Calculated properties

Crystal  Space group  Theory  Remark  Excess enthalpy over a mechanical mixture of I$\bar{4}$2d SrGeN$_2$ and I$\bar{4}$2d SrSiN$_2$ [meV per atom]
Sr2SiGeN4  I-4  HSE  doubtful: it includes the strain energy of another functional's geometry  4.587